[r2SCAN] AgTeCl5F [I4mm] (remark: doubtful: the cell and its end members may not have kept one structure): AgTeF6–AgTeCl6 mixing energy (Fm-3m endmembers as reference) = 5.341 meV atom⁻¹
[r2SCAN-L] AgCl3F3Te [No. 42] (remark: doubtful: it includes the strain energy of another functional's geometry): AgTeF6–AgTeCl6 mixing energy (Fm-3m endmembers as reference) = -3.153 meV atom⁻¹